Calculated properties

Ba3BiAs4 in Immm, uniaxial strain ε = +2.25% along [001]
functional: r2SCAN+SOC
remark: doubtful
density of states within about 0.2 eV of the Fermi energy: 0.367 states/eV per atom

CaInVF6 in P312, uniaxial strain ε = -1% along [0001]
functional: TASK
density of states within about 0.2 eV of the Fermi energy: 0.659 states/eV per atom
electron spin polarization in an energy window around E_F: 100 %
max. atomic spin moment m_s: 1.994 μB

Hf5C4N in Immm
functional: GAM
density of states within about 0.2 eV of the Fermi energy: 0.152 states/eV per atom

ordered LaCuAl0.5In0.5Ga2 in Pmm2, under biaxial strain of +1.5% in the (100) plane
functional: DFT-PBEsol
density of states within about 0.2 eV of the Fermi energy: 0.282 states/eV per atom
energy relative to the unstrained structure: 4.556 meV atom⁻¹
average of the two in-plane principal stresses (tension taken as positive): 2.471 GPa